Within HSE12s, a MgAg2Cu(110) slab in Fm-3m (4.4 Å thick) (remark: doubtful: the k-mesh, or the interpolation on it, may be too coarse) is found to have a workfunction of 4.04 eV.